Computed values

Crystal & Symmetry & System & Method & Remark & ¹⁸³W isotropic hyperfine coupling constant [MHz] \\
\hline
Hf1 O4 Zr1 & Pc & tungsten–lanthanum defect pair (WHf–LaHf), polar orthorhombic phase, Hf and Zr in alternate (001) planes, charge -2, spin 3/2, about C1 symmetry, nucleus: W with 6 O at 2.07 to 2.19 Å, part of the defect and with the most spin & HSE06 & transition-metal guests' couplings missed their lab check; much of the isotropic part may be the PAW potential's error; the PAW potential made test molecules' isotropic parts too large; the orbital term is left out, and may be large; the isotropic part lacks core polarization; in a test radical the isotropic part was over 25% off the all-electron value & -138 \\